## tetragonal In2AgNaTe4 (I-4), neutral Na vacancy defect, 32-atom supercell
HSE06 results
computed largest eigenvalue gap in the neighborhood of the Fermi level: 1.386 eV
computed energy separation between the highest filled and lowest empty states: 0.000 eV

## monoclinic CuPt2S4 (P2/m), Zn replacing Cu, 1 of 4 replaced
GFN1-xTB (tight binding) results
computed energy separation between the highest filled and lowest empty states: 0.000 eV